Task: estimate the r2SCAN result for Os migration by the vacancy mechanism in NbAl3 in I4/mmm (on Al's site, paired with a vacancy of Al) (remark: this method missed its lab check).
Answer: E_a for diffusion at constant c_v 1.07 eV

Task: estimate the r2SCAN result for Cd diffusion via vacancies in Ni2Si in #62 (substitutional on the Ni site, paired with a Ni vacancy, b < a < c setting) (remark: this method missed its lab check).
Answer: E_a for diffusion at constant c_v 1.07 eV

Task: estimate the optB86b-vdW on r²SCAN geometries result for Ga diffusion via vacancies in TiB2 in #191 (occupying the Ti lattice site, associated with a missing Ti atom) (remark: the same calculation in r2SCAN missed its lab check; may not be converged with the cell's size; an upper bound).
Answer: E_a for diffusion at constant c_v 4.91 eV

Task: estimate the optB86b-vdW on r²SCAN geometries result for Ge diffusion via vacancies in WSi2 in #139 (occupying the Si lattice site, associated with a missing Si atom) (remark: the same calculation in r2SCAN missed its lab check; may not be converged with the cell's size).
Answer: E_a for diffusion at constant c_v 0.54 eV